Relaxed structures from a DFT study of interstitial H near the interface of SiO2 on the polar faces of 4H-SiC (model 3)

They can include metastable forms and reference structures, such as a clean host or a free molecule. Learned potentials proposed many of the starting structures, and made any amorphous part.

A periodic cell (C182H17O124Si238, charge -1), relaxed in HSE06:
561
Lattice="10.6704 11.089 0 -11.524 11.089 0 -0.2774 0.1456 26.3739" pbc="T T T"
C 4.112 4.495 0.618
C 3.277 7.476 0.579
C 3.689 15.584 0.613
C 2.842 18.575 0.597
C -0.972 3.012 0.742
C 1.155 5.214 0.736
C -5.594 9.647 0.685
C 5.505 9.643 0.689
C -0.394 11.149 0.741
C -3.495 11.88 0.681
C 7.601 11.877 0.684
C -6.5 12.616 0.715
C 4.598 12.616 0.71
C -1.399 14.106 0.742
C -4.396 14.854 0.691
C 6.703 14.854 0.683
C 0.033 0.054 0.76
C 1.953 2.182 0.761
C -1.814 5.966 0.785
C -4.787 6.712 0.773
C 6.309 6.708 0.772
C 0.33 8.174 0.785
C -2.595 8.978 0.809
C 8.509 8.98 0.825
C -8.691 10.412 0.842
C 2.409 10.416 0.82
C 1.523 13.268 0.763
C 0.723 16.308 0.759
C -2.231 17.058 0.801
C -0.097 19.261 0.805
Si 0.724 3.5 1.348
Si -2.253 4.247 1.331
Si 2.855 5.743 1.288
Si -6.087 7.942 1.311
Si 5.005 7.937 1.311
Si -6.915 10.885 1.292
Si 4.179 10.886 1.29
Si -1.753 12.355 1.286
Si 9.34 12.355 1.289
Si -4.791 13.116 1.323
Si 6.304 13.118 1.319
Si -7.815 13.842 1.253
Si 3.279 13.837 1.25
Si -2.681 15.333 1.333
Si -5.685 16.071 1.317
Si 5.418 16.073 1.313
Si 2.434 16.829 1.275
Si -0.112 6.447 1.351
Si -3.066 7.207 1.37
Si 2.036 8.663 1.355
Si -0.881 9.453 1.396
Si -3.924 10.181 1.376
Si 7.17 10.182 1.378
Si 0.296 14.583 1.356
Si -0.535 17.543 1.38
Si -3.5 18.293 1.358
Si 1.599 19.748 1.385
Si -1.298 20.535 1.419
Si -9.902 11.635 1.633
Si 1.191 11.618 1.641
C 0.746 3.49 3.237
C -2.252 4.231 3.221
C 2.863 5.748 3.192
C -0.113 6.411 3.208
C -3.061 7.223 3.248
C -6.089 7.943 3.205
C 5.018 7.939 3.204
C 2.097 8.679 3.208
C -0.97 9.47 3.239
C -3.947 10.168 3.244
C 7.164 10.162 3.247
C -6.937 10.889 3.205
C 4.174 10.895 3.202
C -1.802 12.379 3.206
C 9.299 12.364 3.209
C -4.802 13.113 3.208
C 6.298 13.112 3.205
C 3.29 13.847 3.174
C -7.808 13.853 3.176
C 0.316 14.583 3.243
C -2.675 15.331 3.224
C -5.673 16.072 3.204
C 5.431 16.07 3.2
C 2.456 16.819 3.184
C -3.507 18.306 3.24
C -0.526 17.547 3.261
C 1.611 19.754 3.269
C -1.349 20.514 3.293
C -9.914 11.629 3.421
C 1.176 11.597 3.429
Si 2.452 4.021 3.83
Si -0.537 4.731 3.849
Si -3.515 5.49 3.837
Si 4.561 6.218 3.833
Si -4.361 8.427 3.849
Si 3.75 9.173 3.848
Si -5.231 11.387 3.85
Si 5.87 11.39 3.849
Si -3.087 13.603 3.84
Si 8.007 13.6 3.839
Si -6.094 14.348 3.823
Si 5.005 14.345 3.821
Si 2.029 15.087 3.831
Si -3.956 16.566 3.841
Si 4.157 17.305 3.832
Si 0.309 1.794 3.91
Si 1.537 7.019 3.892
Si -1.28 7.728 3.9
Si 6.721 8.43 3.852
Si -7.355 9.169 3.865
Si -2.23 10.663 3.861
Si 8.876 10.653 3.877
Si -8.185 12.141 3.89
Si 2.897 12.124 3.886
Si -0.109 12.862 3.908
Si -0.962 15.821 3.866
Si 1.183 18.031 3.875
Si -1.799 18.784 3.884
Si 0.733 9.761 3.97
Si 0.339 20.974 3.951
H 0.343 8.186 4.508
C 2.462 3.999 5.736
C -3.524 5.475 5.736
C 4.588 6.216 5.732
C -4.382 8.43 5.745
C 6.721 8.428 5.745
C -5.227 11.384 5.743
C 5.873 11.384 5.742
C -3.09 13.604 5.738
C 8.008 13.601 5.737
C -6.084 14.346 5.723
C 5.014 14.346 5.721
C 2.034 15.091 5.735
C -3.948 16.565 5.737
C 4.158 17.306 5.73
C 0.319 1.788 5.789
C -0.527 4.739 5.75
C 1.626 6.939 5.788
C -1.396 7.693 5.793
C -7.361 9.174 5.759
C 3.74 9.175 5.752
C 0.764 9.921 5.846
C 8.867 10.648 5.768
C -2.233 10.651 5.761
C -8.197 12.134 5.776
C 2.903 12.137 5.775
C -0.109 12.881 5.79
C -0.954 15.831 5.758
C 1.183 18.04 5.766
C -1.805 18.785 5.774
C 0.332 20.989 5.823
Si -4.802 13.112 6.347
Si 6.295 13.112 6.347
Si -5.66 16.074 6.346
Si 5.439 16.072 6.345
Si 0.756 3.518 6.38
Si -2.233 4.246 6.351
Si 2.891 5.717 6.38
Si -0.095 6.469 6.388
Si -3.096 7.2 6.369
Si -6.083 7.937 6.368
Si 5.009 7.937 6.366
Si 2.038 8.67 6.412
Si -0.953 9.416 6.413
Si -3.94 10.149 6.365
Si 7.154 10.149 6.368
Si -6.927 10.894 6.382
Si 4.168 10.893 6.378
Si -9.915 11.643 6.403
Si 1.184 11.648 6.407
Si -1.812 12.372 6.379
Si 9.285 12.375 6.381
Si -7.785 13.864 6.367
Si 3.314 13.861 6.365
Si 0.329 14.602 6.383
Si -2.662 15.333 6.355
Si 2.461 16.809 6.373
Si -0.523 17.554 6.388
Si -3.518 18.29 6.366
Si 1.614 19.758 6.409
Si -1.382 20.504 6.412
C -2.225 4.248 8.236
C -4.803 13.107 8.231
C 6.294 13.108 8.231
C 3.307 13.862 8.25
C -2.652 15.337 8.238
C -5.661 16.073 8.235
C 5.435 16.074 8.234
C 0.762 3.514 8.273
C 2.888 5.72 8.274
C -0.09 6.473 8.283
C -3.088 7.202 8.256
C -6.089 7.933 8.259
C 5.01 7.933 8.258
C 2.039 8.676 8.305
C -0.954 9.422 8.308
C -3.941 10.14 8.256
C 7.157 10.14 8.257
C -6.935 10.891 8.264
C 4.163 10.892 8.263
C -9.919 11.643 8.298
C 1.18 11.65 8.306
C -1.807 12.369 8.257
C 9.289 12.369 8.258
C -7.79 13.861 8.25
C 0.336 14.604 8.274
C 2.456 16.813 8.265
C -0.516 17.565 8.278
C -3.51 18.292 8.25
C 1.608 19.764 8.299
C -1.379 20.509 8.303
Si -3.94 3.754 8.828
Si -4.367 14.841 8.829
Si 2.041 2.284 8.914
Si -0.95 3.005 8.868
Si 4.154 4.487 8.887
Si 1.182 5.24 8.91
Si -1.798 5.98 8.876
Si -4.79 6.712 8.864
Si 6.308 6.712 8.861
Si 3.307 7.437 8.92
Si 0.33 8.197 8.941
Si -2.654 8.914 8.917
Si -5.651 9.656 8.879
Si 5.444 9.657 8.879
Si -8.639 10.402 8.913
Si 2.458 10.403 8.915
Si -0.533 11.147 8.928
Si 10.562 11.147 8.926
Si -3.514 11.87 8.856
Si 7.581 11.871 8.856
Si -6.52 12.625 8.866
Si 4.576 12.625 8.865
Si 1.615 13.373 8.918
Si -1.376 14.091 8.869
Si 3.726 15.577 8.883
Si 0.754 16.328 8.908
Si -2.224 17.068 8.876
Si 2.88 18.527 8.918
Si -0.097 19.285 8.942
Si -3.081 20.004 8.916
C -0.948 2.992 10.748
C -3.935 3.755 10.692
C -4.781 6.715 10.742
C -3.52 11.858 10.728
C 7.576 11.858 10.728
C -1.374 14.082 10.749
C -4.361 14.844 10.693
C -5.206 17.804 10.739
C -0.114 0.066 10.837
C 4.146 4.488 10.78
C 1.177 5.242 10.81
C -1.779 5.984 10.762
C 3.299 7.433 10.832
C -2.642 8.904 10.832
C -5.655 9.65 10.764
C 5.443 9.65 10.765
C -8.642 10.407 10.807
C 2.456 10.408 10.811
C -0.541 11.156 10.84
C -6.53 12.623 10.75
C 4.566 12.624 10.75
C -9.478 13.379 10.823
C 1.619 13.381 10.827
C 3.718 15.579 10.776
C 0.749 16.333 10.808
C -2.205 17.073 10.76
C 2.871 18.523 10.828
C -3.068 19.994 10.829
C 0.337 8.212 10.864
C -0.09 19.3 10.862
Si -2.216 4.248 11.299
Si -5.223 4.986 11.294
Si -4.802 13.11 11.27
Si 6.295 13.111 11.27
Si -2.642 15.336 11.299
Si -5.649 16.075 11.295
Si 0.739 3.518 11.403
Si -3.074 7.158 11.427
Si -6.074 7.919 11.381
Si 5.023 7.919 11.382
Si -3.942 10.138 11.377
Si 7.154 10.139 11.377
Si -6.925 10.892 11.383
Si 4.172 10.893 11.384
Si -9.918 11.65 11.431
Si 1.18 11.651 11.432
Si -1.858 12.383 11.419
Si 9.239 12.384 11.418
Si 0.312 14.607 11.404
Si -3.501 18.248 11.427
Si 2.872 5.703 11.47
Si -0.086 6.48 11.456
Si -9.047 8.699 11.486
Si 2.05 8.699 11.487
Si -0.948 9.439 11.508
Si -7.762 13.869 11.462
Si 3.335 13.87 11.462
Si 2.445 16.793 11.468
Si -0.513 17.569 11.456
Si -1.375 20.529 11.507
C -2.188 4.259 13.12
C -5.241 4.992 13.108
C -4.808 13.09 13.079
C 6.29 13.09 13.079
C -2.614 15.349 13.121
C -5.667 16.081 13.109
C 0.709 3.525 13.284
C -6.068 7.885 13.254
C 5.03 7.885 13.256
C -3.956 10.113 13.252
C 7.142 10.113 13.252
C -6.906 10.888 13.267
C 4.193 10.888 13.27
C -9.917 11.685 13.314
C 1.18 11.686 13.316
C -1.914 12.397 13.346
C 9.183 12.396 13.344
C 0.282 14.615 13.285
C 2.865 5.682 13.431
C -0.061 6.495 13.377
C -3.069 7.109 13.353
C -9.014 8.729 13.422
C 2.083 8.729 13.425
C -7.727 13.876 13.443
C 3.371 13.877 13.443
C 2.438 16.771 13.428
C -0.487 17.584 13.376
C -3.495 18.199 13.352
C -0.942 9.467 13.471
C -1.368 20.556 13.468
Si 0.238 1.803 13.829
Si -2.815 2.661 13.842
Si -4.355 8.355 13.828
Si 6.742 8.355 13.828
Si -5.198 11.427 13.759
Si 5.901 11.427 13.761
Si -0.188 12.892 13.83
Si -3.242 13.75 13.842
Si 4.207 17.232 13.849
Si -0.583 4.768 13.878
Si -3.56 5.269 13.862
Si 4.634 6.143 13.851
Si -8.163 12.118 13.908
Si 2.935 12.119 13.909
Si -5.874 14.395 13.872
Si 5.224 14.395 13.872
Si -1.01 15.857 13.879
Si -3.987 16.358 13.863
Si 2.389 3.919 14.029
Si 1.65 7.004 14.029
Si -1.383 7.689 14.003
Si -7.238 9.166 13.952
Si 3.859 9.166 13.953
Si -2.32 10.667 13.986
Si 8.778 10.667 13.985
Si 1.963 15.009 14.029
Si 1.224 18.093 14.027
Si -1.809 18.779 14.002
Si -10.289 10.001 14.057
Si 0.807 10.001 14.059
C -3.934 3.735 15.085
C -4.36 14.824 15.085
O 0.089 1.874 15.441
O -5.074 11.648 15.375
O 6.032 11.652 15.377
O -0.338 12.967 15.442
O -0.886 4.842 15.51
O -6.243 5.939 15.46
O 4.858 5.937 15.463
H -1.403 7.659 15.485
O -4.385 8.252 15.453
O 6.714 8.252 15.453
O -8.103 11.937 15.531
O 2.995 11.936 15.533
O -1.315 15.932 15.512
H -1.829 18.75 15.484
O -6.862 9.142 15.583
O 4.237 9.143 15.584
O -2.64 10.683 15.621
O 8.462 10.679 15.62
O 2.048 3.641 15.662
O 1.767 7.204 15.668
O -10.084 10.254 15.703
O 1.011 10.255 15.705
O 1.623 14.732 15.661
O 1.342 18.295 15.666
H -3.93 3.729 16.169
H -4.357 14.817 16.169
Si -3.988 11.102 16.436
Si 7.116 11.1 16.438
Si 1.011 2.655 16.503
Si -5.54 8.741 16.473
Si 5.559 8.741 16.474
Si 0.586 13.747 16.504
Si -9.129 11.266 16.582
Si 1.967 11.267 16.584
Si -0.58 4.892 17.093
Si 4.715 6.046 17.057
Si -1.006 15.983 17.095
Si 4.286 17.134 17.053
Si 1.865 6.765 17.221
Si 1.439 17.857 17.22
O -4.793 9.946 17.259
O 6.307 9.946 17.259
O -9.823 12.545 17.321
O 1.275 12.548 17.321
O 0.002 3.436 17.497
O 0.597 5.873 17.497
O 3.182 5.887 17.477
O -5.873 7.527 17.486
O 5.226 7.528 17.487
O -3.62 12.285 17.452
O 7.493 12.276 17.46
O -0.42 14.529 17.499
O 0.168 16.969 17.495
O 2.753 16.976 17.476
O -8.382 10.544 17.805
O 2.71 10.544 17.808
O -6.019 15.944 17.787
O 5.075 15.939 17.776
O -1.764 5.502 18.021
O -2.187 16.587 18.029
O 1.827 7.854 18.415
O 1.404 18.945 18.415
Si -3.921 12.747 18.947
Si 7.182 12.747 18.951
O -4.482 14.26 18.994
O 6.61 14.256 18.982
Si -5.789 15.189 19.194
Si 5.302 15.183 19.182
Si -1.467 6.276 19.442
O -0.579 7.649 19.43
Si -8.509 10.538 19.418
Si 2.58 10.539 19.421
Si -1.892 17.37 19.446
O -1.002 18.742 19.428
O -7.045 14.268 19.63
O 4.047 14.259 19.617
Si 0.92 8.219 19.72
O -4.998 11.771 19.674
O 6.109 11.768 19.679
Si 0.496 19.312 19.718
O -9.93 9.834 19.832
O 1.163 9.829 19.835
O -2.526 12.667 19.765
O 8.572 12.689 19.779
O -7.259 9.622 19.91
O 3.834 9.628 19.912
O -2.918 6.694 19.995
O -3.343 17.797 19.988
O -8.452 12.034 20.054
O 2.634 12.034 20.058
O -5.101 5.215 20.309
O -5.517 16.311 20.32
O -0.688 5.179 20.359
O -1.12 16.282 20.378
O -5.22 7.862 20.51
O 5.878 7.873 20.497
Si -4.32 6.548 20.773
Si -7.672 13.273 20.757
Si 3.421 13.274 20.753
Si -4.742 17.653 20.771
Si -6.316 8.936 21.032
Si 4.78 8.939 21.028
O 1.373 7.625 21.167
O 0.945 18.723 21.169
Si -5.241 11.692 21.285
Si 5.855 11.692 21.289
Si -2.46 12.749 21.372
Si 8.628 12.774 21.386
O -5.504 10.161 21.732
O 5.589 10.161 21.735
O -6.495 12.629 21.663
O 4.599 12.63 21.657
O -8.595 14.142 21.749
O 2.506 14.154 21.743
O -1.667 3.179 21.815
Si -0.737 4.492 21.818
O -2.064 14.238 21.795
Si -1.164 15.567 21.825
O -7.28 8.143 22.043
O 3.821 8.13 22.032
O -1.41 11.705 21.997
O 9.689 11.741 22.015
O -3.919 12.331 21.96
O 7.174 12.334 21.97
O 2.8 5.698 22.087
O 2.373 16.8 22.095
O -3.984 6.354 22.346
Si 2.482 7.275 22.297
O -4.4 17.482 22.345
Si 2.05 18.376 22.304
O 0.703 4.144 22.427
O 0.282 15.241 22.434
Si 2.302 4.255 22.623
Si 1.881 15.352 22.623
O -1.453 5.548 22.784
O -1.905 16.582 22.813
O -2.324 9.608 23.27
O 8.755 9.642 23.283
Si -2.851 5.974 23.424
Si -3.284 17.082 23.433
Si -1.593 11.043 23.454
Si 9.498 11.069 23.465
O 2.041 7.588 23.857
O 1.599 18.696 23.861
O -11.227 11.051 24.131
O -0.125 11.063 24.12
O 2.701 4.186 24.203
O 2.29 15.281 24.201
O -2.47 7.258 24.3
O -2.838 18.368 24.282
Si -3.046 8.731 24.423
Si -3.448 19.825 24.439
O -3.331 4.878 24.477
O -4.654 8.647 24.505
O 6.473 8.613 24.547
O -2.517 11.89 24.457
O 8.588 11.927 24.475
O -3.829 16.043 24.51
O -6.271 15.162 24.636
O 4.85 15.231 24.62
O -7.138 9.114 24.7
O 3.983 9.085 24.69
O -5.161 11.127 24.689
O 5.965 11.087 24.681
O -4.34 13.536 24.676
O 6.682 13.504 24.681
O 4.089 6.378 24.756
O 3.641 17.495 24.77
Si 3.907 4.803 25.125
Si -7.928 7.736 25.065
Si 3.188 7.709 25.057
Si 3.487 15.913 25.122
Si -5.717 9.686 25.206
Si 5.395 9.66 25.214
Si -3.935 12.084 25.206
Si 7.155 12.077 25.21
Si -4.782 14.963 25.216
Si 6.324 14.96 25.208
Si -10.704 11.488 25.585
Si 0.396 11.509 25.576
O 1.366 1.965 25.733
O 0.93 13.08 25.731
O -2.574 9.413 25.795
O 8.559 9.41 25.815
O -9.36 10.551 25.808
O 1.752 10.589 25.785
H -1.215 3.181 26.019
H 0.847 5.336 26.012
H -6.772 12.746 25.991
H 4.326 12.748 25.986
H -1.637 14.278 26.019
H 0.39 16.442 26.036
H -2.088 6.126 26.071
H 6.053 6.85 26.052
H -5.042 6.862 26.052
H 0.049 8.333 26.062
H -2.476 17.222 26.087
H -0.375 19.418 26.083
